DFT results

At the DFT-r2SCAN level, mercury cadmium telluride (Hg₂CdTe₃) (space group Cc) shows a magnetic moment of 0.00 μB per atom.
According to r²SCAN+rVV10, strontium thorium selenide (Sr₃ThSe₇) (space group Imm2) has a magnetic moment of 0.00 μB per atom.
At the DFT-r2SCAN level, As2 Ba1 O6 (space group C2/c) shows a magnetic moment of 0.00 μB per atom.
At the DFT-r2SCAN level, indium gallium phosphide (In₂GaP₃) (space group I4̄m2) shows a magnetic moment of 0.00 μB per atom.
At the DFT-r2SCAN level, rubidium silver chromium chloride (Rb₂AgCrCl₆) (space group Fm3̄m) shows a magnetic moment of 0.00 μB per atom.
At the DFT-r2SCAN level, zirconium platinum carbide (Zr₃PtC) (space group Cmcm) shows a magnetic moment of 0.00 μB per atom.
According to rev-vdW-DF2, Cl6 Hf1 Te4 (space group P1̄) has a magnetic moment of 0.00 μB per atom.
According to DFT-r2SCAN, strontium phosphide (SrP) (space group P6̄2m) has a magnetic moment of 0.00 μB per atom.
According to r²SCAN+rVV10, CdIn2GeN4 (space group Pmn21) has a magnetic moment of 0.00 μB per atom.
At the DFT-r2SCAN level, SrVS3 (space group Cmc21) (remark: the magnetic order is undecided) shows a magnetic moment of 0.20 μB per atom.
At the DFT-r2SCAN level, Mn2SnS4 (space group Pnma) shows a magnetic moment of 0.00 μB per atom.
At the DFT-r2SCAN level, scandium germanide (Sc₄Ge₃) (space group I4̄3d) shows a magnetic moment of 0.00 μB per atom.
According to DFT-HSE06, sodium niobium oxide (NaNb₃O₆) (space group Immm) has a magnetic moment of 0.00 μB per atom.
At the r²SCAN+rVV10 level, the Na-Tl-Bi compound Na₂Tl₃Bi (space group C2/m) shows a magnetic moment of 0.00 μB per atom.
At the DFT-r2SCAN level, Sr3CaPt (space group Cm) shows a magnetic moment of 0.00 μB per atom.
According to DFT-r2SCAN, calcium gold nitride (Ca₂AuN) (space group Cmcm) has a magnetic moment of 0.00 μB per atom.
According to DFT-r2SCAN, the Yb-Pd compound YbPd₃ (space group Pm3̄m) (remark: the magnetic order is undecided) has a magnetic moment of 0.16 μB per atom.
At the DFT-HSE06 level, Ba1 Li2 Si1 Te4 (space group I4̄2m) shows a magnetic moment of 0.00 μB per atom.
According to DFT-r2SCAN, iron cobalt silicide (Fe₂Co₃Si) (space group Cmmm) has a magnetic moment of 1.79 μB per atom.
At the DFT-r2SCAN level, Ag3 P1 S4 (space group Pmn2₁) shows a magnetic moment of 0.00 μB per atom.
According to DFT-PBEsol, yttrium nickel carbide (YNiC₂) (space group Amm2) has a magnetic moment of 0.00 μB per atom.
According to PBE0, B2 Ba1 Hf1 O6 (space group R3̄c) has a magnetic moment of 0.00 μB per atom.
At the DFT-PBEsol level, the Sr-Sn-Bi compound Sr₂SnBi₂ (space group Immm) shows a magnetic moment of 0.00 μB per atom.
According to r²SCAN+rVV10, Ca1 Se1 Te1 Zn1 (space group P3m1) has a magnetic moment of 0.00 μB per atom.
According to DFT-r2SCAN, titanium nickel antimonide (TiNiSb) (space group F4̄3m) has a magnetic moment of 0.00 μB per atom.
According to r²SCAN+rVV10, the Ca-Hg-Sn compound CaHgSn (space group P6₃mc) has a magnetic moment of 0.00 μB per atom.
At the DFT-r2SCAN level, alpha-Mn₂SiO₄ shows a magnetic moment of 0.00 μB per atom.
According to DFT-r2SCAN, As2 Au2 P1 (space group C2/m) has a magnetic moment of 0.00 μB per atom.
According to HSE06+D3, I3 Rh1 Te6 (space group R3̄c) has a magnetic moment of 0.00 μB per atom.
At the r²SCAN+rVV10 level, Li2SnGeS4 (space group I-42m) shows a magnetic moment of 0.00 μB per atom.
According to r²SCAN+rVV10, cesium neodymium manganese sulfide (CsNdMnS₃) (space group Cmcm) (remark: 4f moments left out) has a magnetic moment of 0.00 μB per atom.
According to DFT-r2SCAN, the Ta-Ga-Sn compound Ta₅Ga₂Sn (space group Fmmm) has a magnetic moment of 0.00 μB per atom.